Y2Mg3Ag2 (C2/m)
functional: DFT-r2SCAN
energy width ΔE of the hyperbolic window: 0.00 eV
average interband contribution to Im(ε) in the 800–2500 nm range: 40

tetragonal Ru-Cu-Zn compound RuCuZn (P4/nmm, No. 129)
functional: DFT-r2SCAN
energy width ΔE of the hyperbolic window: 0.00 eV
average interband contribution to Im(ε) in the 800–2500 nm range: 39

orthorhombic Mg-Zn-In compound MgZn₂In (Amm2, No. 38)
functional: DFT-r2SCAN
energy width ΔE of the hyperbolic window: 0.00 eV
average interband contribution to Im(ε) in the 800–2500 nm range: 47

tetragonal Sc-Pd-Ag compound ScPd₉Ag₂ (P4/mmm, No. 123)
functional: DFT-r2SCAN
energy width ΔE of the hyperbolic window: 0.00 eV
average interband contribution to Im(ε) in the 800–2500 nm range: 49

Hf2Rh2Al (Immm)
functional: DFT-r2SCAN
energy width ΔE of the hyperbolic window: 0.00 eV
average interband contribution to Im(ε) in the 800–2500 nm range: 33

tetragonal La-Y-Au compound LaYAu (P4/nmm, No. 129)
functional: DFT-r2SCAN
energy width ΔE of the hyperbolic window: 0.00 eV
average interband contribution to Im(ε) in the 800–2500 nm range: 20

orthorhombic Sr-Pd-Zn compound Sr₃Pd₃Zn (Cmcm, No. 63)
functional: DFT-r2SCAN
energy width ΔE of the hyperbolic window: 0.00 eV
average interband contribution to Im(ε) in the 800–2500 nm range: 33

Ni7SbAs2 (I4/mmm)
functional: DFT-r2SCAN
energy width ΔE of the hyperbolic window: 0.00 eV
average interband contribution to Im(ε) in the 800–2500 nm range: 37

tetragonal Ca-Y-Cu compound CaY₂Cu₃ (P4/mmm, No. 123)
functional: DFT-r2SCAN
energy width ΔE of the hyperbolic window: 0.00 eV
average interband contribution to Im(ε) in the 800–2500 nm range: 26

orthorhombic Ca-La-Ru compound CaLa₃Ru (Pmmm, No. 47)
functional: DFT-r2SCAN
energy width ΔE of the hyperbolic window: 0.00 eV
average interband contribution to Im(ε) in the 800–2500 nm range: 35

trigonal niobium vanadium antimonide (Nb₃V₈Sb) (P3m1, No. 156)
functional: DFT-r2SCAN
energy width ΔE of the hyperbolic window: 0.00 eV
average interband contribution to Im(ε) in the 800–2500 nm range: 56

Mg2Ni2Ga3 (C2/m)
functional: DFT-r2SCAN
energy width ΔE of the hyperbolic window: 0.00 eV
average interband contribution to Im(ε) in the 800–2500 nm range: 29

monoclinic Ta-Nb-Pt compound Ta₅Nb₂Pt (C2/m, No. 12)
functional: DFT-r2SCAN
energy width ΔE of the hyperbolic window: 0.00 eV
average interband contribution to Im(ε) in the 800–2500 nm range: 65

tetragonal Sc-Pt-Zn compound Sc₄PtZn₃ (P4/mmm, No. 123)
functional: DFT-r2SCAN
energy width ΔE of the hyperbolic window: 0.00 eV
average interband contribution to Im(ε) in the 800–2500 nm range: 16

rhombohedral Y-Sc-Mg-Cu compound YSc₂MgCu₄ (R-3m, No. 166)
functional: DFT-r2SCAN
energy width ΔE of the hyperbolic window: 0.00 eV
average interband contribution to Im(ε) in the 800–2500 nm range: 43

orthorhombic Y-Zn-Al compound Y₂Zn₂Al (Cmmm, No. 65)
functional: DFT-r2SCAN
energy width ΔE of the hyperbolic window: 0.00 eV
average interband contribution to Im(ε) in the 800–2500 nm range: 29

orthorhombic barium copper tin sulfide (BaCuSn₂S₄) (Cmcm, No. 63)
functional: DFT-r2SCAN
energy width ΔE of the hyperbolic window: 0.00 eV
average interband contribution to Im(ε) in the 800–2500 nm range: 5.9

NiPtGa2 (C2/m)
functional: DFT-r2SCAN
energy width ΔE of the hyperbolic window: 0.00 eV
average interband contribution to Im(ε) in the 800–2500 nm range: 32

monoclinic strontium iridium arsenide (Sr₃Ir₂As₄) (C2/m, No. 12)
functional: DFT-r2SCAN
energy width ΔE of the hyperbolic window: 0.00 eV
average interband contribution to Im(ε) in the 800–2500 nm range: 20

tetragonal Y-Cr-In compound YCrIn₅ (P4/mmm, No. 123)
functional: DFT-r2SCAN
energy width ΔE of the hyperbolic window: 0.00 eV
average interband contribution to Im(ε) in the 800–2500 nm range: 35

hexagonal AuHf₄N₂S (P-6m2, No. 187)
functional: DFT-r2SCAN
energy width ΔE of the hyperbolic window: 0.00 eV
average interband contribution to Im(ε) in the 800–2500 nm range: 42

Mg3NiIn (Pmma)
functional: DFT-r2SCAN
energy width ΔE of the hyperbolic window: 0.00 eV
average interband contribution to Im(ε) in the 800–2500 nm range: 55

hexagonal Zr-Ag-Au compound ZrAgAu (P-6m2, No. 187)
functional: DFT-r2SCAN
energy width ΔE of the hyperbolic window: 0.00 eV
average interband contribution to Im(ε) in the 800–2500 nm range: 27

tetragonal La-Ni-Pd-In compound La₂Ni₂Pd₅In (P4/mbm, No. 127)
functional: DFT-r2SCAN
energy width ΔE of the hyperbolic window: 0.00 eV
average interband contribution to Im(ε) in the 800–2500 nm range: 39

orthorhombic Sr-Rh-Cu compound Sr₂RhCu (Amm2, No. 38)
functional: DFT-r2SCAN
energy width ΔE of the hyperbolic window: 0.00 eV
average interband contribution to Im(ε) in the 800–2500 nm range: 26

Mg5NiAg6 (Immm)
functional: DFT-r2SCAN
energy width ΔE of the hyperbolic window: 0.00 eV
average interband contribution to Im(ε) in the 800–2500 nm range: 35

orthorhombic Y-Pd-Cu compound Y₂PdCu₃ (Pmm2, No. 25)
functional: DFT-r2SCAN
energy width ΔE of the hyperbolic window: 0.00 eV
average interband contribution to Im(ε) in the 800–2500 nm range: 40

orthorhombic calcium titanium nitride (CaTi₂N₃) (Immm, No. 71)
functional: DFT-r2SCAN
energy width ΔE of the hyperbolic window: 0.00 eV
average interband contribution to Im(ε) in the 800–2500 nm range: 9.2

monoclinic Ta-Nb-In compound Ta₅Nb₄In₂ (C2/m, No. 12)
functional: DFT-r2SCAN
energy width ΔE of the hyperbolic window: 0.00 eV
average interband contribution to Im(ε) in the 800–2500 nm range: 50

trigonal Sc₃InCN (P-3m1, No. 164)
functional: DFT-r2SCAN
energy width ΔE of the hyperbolic window: 0.00 eV
average interband contribution to Im(ε) in the 800–2500 nm range: 20

Sc6IrAs2 (P-62m)
functional: DFT-r2SCAN
energy width ΔE of the hyperbolic window: 0.00 eV
average interband contribution to Im(ε) in the 800–2500 nm range: 30

orthorhombic Mg-In-Ga compound Mg₅In₂Ga₂ (Cmce, No. 64)
functional: DFT-r2SCAN
energy width ΔE of the hyperbolic window: 0.00 eV
average interband contribution to Im(ε) in the 800–2500 nm range: 72